Simulation summary

[LDA] Hf2LiIn [P4/mmm]: E_f = 0.07 eV per atom
[PBEsol] HgZn2BeTe4 [P-42m, tetragonal]: E_f = -0.30 eV per atom
[r2SCAN+rVV10] GaIn3SbAs3 [Amm2, orthorhombic]: E_f = -0.32 eV per atom
[MACE-MPA-0 (machine-learned potential)] In3Zr6CAs2 [Cm, monoclinic]: E_f = -0.63 eV per atom
[LDA] CuHgInTe3 [Cm] (remark: doubtful: it includes the strain energy of another functional's geometry): E_f = -0.18 eV per atom
[r2SCAN+rVV10] InNaGeO4 [I-4, tetragonal]: E_f = -1.78 eV per atom
[PET-OMAD-S (machine-learned potential)] PbAg2BeTe4 [I-42m, tetragonal]: E_f = -0.07 eV per atom
[SevenNet-l3i5 (machine-learned potential)] Al2Sc2Y3N7 [I4/mmm, tetragonal]: E_f = -1.42 eV per atom
[mBEEF] MoMgTeO6 [P312, trigonal]: E_f = -1.90 eV per atom
[LDA] Ca2CoO3 [Immm] (remark: doubtful: it includes the strain energy of another functional's geometry): E_f = -2.65 eV per atom
[PET-OMat-S (machine-learned potential)] Sc3Na2KSe6 [Cm, monoclinic]: E_f = -1.56 eV per atom
[r2SCAN] SnSbO2I [I4mm]: E_f = -1.16 eV per atom
[LDA] KHCl2 [I4/mcm, tetragonal]: E_f = -1.49 eV per atom
[WC] Sn3Cd2O8 [C2/m, monoclinic]: E_f = -1.49 eV per atom
[AM05] HfGe [Fm-3m, cubic]: E_f = -0.64 eV per atom
[MACE-MPA-0 (machine-learned potential)] Ir2ZrAs2 [I4/mmm, tetragonal] (remark: doubtful: it relaxed to a cell whose proportions differ from the given one's by over 8%): E_f = -0.28 eV per atom
[r2SCAN] SrH2PbO2Cl2 [Cm, monoclinic]: E_f = -1.83 eV per atom
[HSE06] PbTiZrO2 [Cmcm, orthorhombic]: E_f = -2.07 eV per atom
[r2SCAN+D3(BJ)] BeSrPH [P3m1, trigonal] (remark: doubtful: it includes the strain energy of another functional's geometry): E_f = -0.89 eV per atom
[r2SCAN] Pd4NbTa [Pmmm, orthorhombic]: E_f = -0.45 eV per atom
[MS2] AuK2H5 [I4mm, tetragonal]: E_f = -0.16 eV per atom
[SCAN] CuY2La [P4/mmm, tetragonal]: E_f = -0.13 eV per atom
[PET-OMAD-S (machine-learned potential)] Ga2AgV [P4/mmm, tetragonal]: E_f = -0.10 eV per atom
[HSE06] AlTlLi2Se2S2 [C2, monoclinic]: E_f = -1.02 eV per atom